{"compound": "the gas-phase abstraction Al(CH3)2Cl + Cl → Al(CH2)(CH3)Cl + HCl", "method": "PBE0-D3(BJ)//ωB97X-D3(BJ)", "remark": "the same calculation in ωB97M-V missed its lab check on activation energies; the saddle lies below the separated products", "activation enthalpy at 298 K (from separated reactants, doublet path) [kJ/mol]": -48.4}
{"compound": "the gas-phase reaction BCl2(OMe) → BHCl2 + HCHO", "method": "ωB97M-V//PBE0-D3(BJ)", "remark": "not checked against measurements", "activation enthalpy at 298 K (one step) [kJ/mol]": 277.7, "Gibbs energy of activation at 298 K and 1 bar (one step) [kJ/mol]": 279, "Gibbs energy of activation at 500 K and 1 bar (one step) [kJ/mol]": 280, "Gibbs energy of activation at 700 K and 1 bar (one step) [kJ/mol]": 280}
{"compound": "gas-phase reaction As(NMe2)3 + HF → AsF(NMe2)2 + HNMe2", "method": "CCSD(T)//PBE0-D3(BJ)", "remark": "not checked against measurements; the reactants first form a complex; the barrier from the reactants' complex may be much higher", "activation enthalpy at 298 K (one step, from separated reactants) [kJ/mol]": 10.0}
{"compound": "the gas-phase reaction SbH3 + H2O → SbH2(OH) + H2", "method": "PBE0-D3(BJ)", "remark": "not checked against measurements; the barrier from the reactants' complex may be much higher", "activation enthalpy at 298 K (one step, from separated reactants) [kJ/mol]": 160.1, "activation entropy at 298 K and 1 bar (one step, from separated reactants) [J/(mol K)]": -132}
{"compound": "gas-phase reaction SeMe2 + NH3 → SeMe(NH2) + CH4", "method": "CCSD(T)//ωB97M-V", "remark": "not checked against measurements; the barrier from the reactants' complex may be much higher", "activation enthalpy at 298 K (one step, from separated reactants) [kJ/mol]": 365.2}
{"compound": "gas-phase reaction Sn(iPr)Cl3 → SnHCl3 + propene", "method": "r²SCAN-D4//PBE0-D3(BJ)", "remark": "not checked against measurements", "activation enthalpy at 298 K (one step) [kJ/mol]": 297.8}
{"compound": "the gas-phase reaction Zr(NMe2)3(OtBu) → Zr(NMe2)3(OH) + Me2C=CH2", "method": "ωB97M-V//PBE0-D3(BJ)", "remark": "not checked against measurements", "activation enthalpy at 298 K (one step) [kJ/mol]": 257.5, "Gibbs energy of activation at 298 K and 1 bar (one step) [kJ/mol]": 256, "Gibbs energy of activation at 500 K and 1 bar (one step) [kJ/mol]": 254, "Gibbs energy of activation at 700 K and 1 bar (one step) [kJ/mol]": 252}
{"compound": "abstraction reaction NbCl5 + CH3 → NbCl4 + CH3Cl in the gas phase", "method": "ωB97M-V//ωB97X-D3(BJ)", "remark": "this method missed its lab check on activation energies", "activation enthalpy at 298 K (from separated reactants, doublet path) [kJ/mol]": 21.2}
{"compound": "gas-phase reaction AlMe3 + NH3 → AlMe2(NH2) + CH4", "method": "ωB97M-V//PBE0-D3(BJ)", "remark": "not checked against measurements; the barrier from the reactants' complex may be much higher", "activation enthalpy at 298 K (one step, from separated reactants) [kJ/mol]": 17.7, "Gibbs energy of activation at 298 K and 1 bar (one step, from separated reactants) [kJ/mol]": 64, "Gibbs energy of activation at 500 K and 1 bar (one step, from separated reactants) [kJ/mol]": 94, "Gibbs energy of activation at 700 K and 1 bar (one step, from separated reactants) [kJ/mol]": 123}
{"compound": "gas-phase reaction SiMe3(OEt) + H2O → SiMe3(OH) + EtOH", "method": "ωB97M-V//PBE0-D3(BJ)", "remark": "not checked against measurements; the barrier from the reactants' complex may be much higher", "activation enthalpy at 298 K (one step, from separated reactants) [kJ/mol]": 120.4, "Gibbs energy of activation at 298 K and 1 bar (one step, from separated reactants) [kJ/mol]": 168, "Gibbs energy of activation at 500 K and 1 bar (one step, from separated reactants) [kJ/mol]": 201, "Gibbs energy of activation at 700 K and 1 bar (one step, from separated reactants) [kJ/mol]": 234}
{"compound": "gas-phase reaction Ni(dmamp)2 + NH3 → Ni(NH2)(dmamp) + Hdmamp", "system": "dmamp: 1-dimethylamino-2-methyl-2-propoxo", "method": "r²SCAN-D4//PBE0-D3(BJ)", "remark": "not checked against measurements; the saddle lies below the separated products; a ground state's spin is unsure; the program warned about an electronic state; the products need a change of spin; the barrier from the reactants' complex may be much higher", "activation enthalpy at 298 K (one step, from separated reactants) [kJ/mol]": 78.6}
{"compound": "gas-phase reaction WOCl4 + HF → WOFCl3 + HCl", "method": "PBE0-D3(BJ)", "remark": "not checked against measurements; the barrier from the reactants' complex may be much higher", "activation enthalpy at 298 K (one step, from separated reactants) [kJ/mol]": 24.4, "activation entropy at 298 K and 1 bar (one step, from separated reactants) [J/(mol K)]": -142}
{"compound": "gas-phase reaction AlH2(CH3CH(CH3)O) → AlH2(CH3) + CH3CHO", "method": "ωB97M-V//PBE0-D3(BJ)", "remark": "this method missed its lab check on main-group barriers; the saddle lies below the separated products", "activation enthalpy at 298 K (one step) [kJ/mol]": 158.3}
{"compound": "gas-phase formation of SiH3SiH2I and SiH3I from SiH2I2 and Si2H6 by silylation", "method": "r²SCAN-D4//ωB97X-D3(BJ)", "remark": "not checked against measurements", "activation enthalpy at 298 K (from separated reactants, singlet path) [kJ/mol]": 201.3}
{"compound": "gas-phase protolysis Ru(EtCp)2 + HI → Ru(EtCp)I + EtCpH", "system": "EtCpH: 1-ethylcyclopentadiene", "method": "r²SCAN-D4//ωB97X-D3(BJ)", "remark": "the same calculation in ωB97M-V missed its lab check on activation energies; the saddle lies below the separated products", "activation enthalpy at 298 K (from separated reactants, singlet path) [kJ/mol]": 85.5}
{"compound": "the gas-phase oxidative addition Ni(CO)3 + CH3OH → NiH(CH3O)(CO)3", "method": "r²SCAN-D4//ωB97X-D3(BJ)", "remark": "the same calculation in ωB97M-V missed its lab check on activation energies; a far lower saddle may exist", "activation enthalpy at 298 K (from separated reactants, singlet path) [kJ/mol]": 145.4}
{"compound": "gas-phase reaction AsH3 + HF → AsH2F + H2", "method": "ωB97M(2)//PBE0-D3(BJ)", "remark": "not checked against measurements; the barrier from the reactants' complex may be much higher", "activation enthalpy at 298 K (one step, from separated reactants) [kJ/mol]": 230.6}
{"compound": "gas-phase reaction Si(OEt)4 + HF → SiF(OEt)3 + EtOH", "method": "CCSD(T)//PBE0-D3(BJ)", "remark": "not checked against measurements; the barrier from the reactants' complex may be much higher", "activation enthalpy at 298 K (one step, from separated reactants) [kJ/mol]": 57.1}
{"compound": "gas-phase oxidative-addition pathway from IrCl(CO)3 + H2O to IrH(OH)Cl(CO)3", "method": "ωB97M-V//ωB97X-D3(BJ)", "remark": "this method missed its lab check on activation energies", "activation enthalpy at 298 K (from separated reactants, singlet path) [kJ/mol]": 182.8}
{"compound": "gas-phase reaction MoBr4 + NH3 → MoBr3(NH2) + HBr", "method": "CCSD(T)//PBE0-D3(BJ)", "remark": "not checked against measurements; the barrier from the reactants' complex may be much higher", "activation enthalpy at 298 K (one step, from separated reactants) [kJ/mol]": 62.9}
{"compound": "gas-phase reaction V(NtBu)(OiPr)3 → V(NtBu)H(OiPr)2 + Me2CO", "method": "PBE0-D3(BJ)", "remark": "not checked against measurements", "activation enthalpy at 298 K (one step) [kJ/mol]": 184.6, "activation entropy at 298 K and 1 bar (one step) [J/(mol K)]": 6}
{"compound": "the gas-phase ligand exchange WOCl4 + Si2H6 → WH(O)Cl3 + SiH3SiH2Cl", "method": "PW6B95-D3(BJ)//ωB97X-D3(BJ)", "remark": "not checked against measurements; part of the path wasn't followed, so the barrier may be higher", "activation enthalpy at 298 K (from separated reactants, singlet path) [kJ/mol]": 67.0}
{"compound": "gas-phase reaction TaCl5 + CH3OH → Ta(CH3O)Cl4 + HCl", "method": "r²SCAN-D4//ωB97X-D3(BJ)", "remark": "the same calculation in ωB97M-V missed its lab check on activation energies", "activation enthalpy at 298 K (from separated reactants, singlet path) [kJ/mol]": -21.4}
{"compound": "the gas-phase reaction Zr(NiPr2)(OMe)3 → ZrH(OMe)3 + iPrN=CMe2", "method": "CCSD(T)//PBE0-D3(BJ)", "remark": "not checked against measurements; the saddle lies below the separated products", "activation enthalpy at 298 K (one step) [kJ/mol]": 154.8}